DFT results

compound & case & functional & remark & E$_{B}$ for H relative to H_i 4.8 Å into GaN (E$_{F}$ at GaN VBM, E$_{B}$ > 0 bound) [eV] \\
\hline
a Ga dangling bond (backed by three N) with added H near the interface of SiO2 on the polar faces of GaN & 0.6 Å into the GaN from interface 1, the Ga face, (0001), of GaN against SiO2 & HSE06 & one site in one model; a lower structure may be missing; a form with H as a separate proton is probably lower; not checked against measurements & -2.60 \\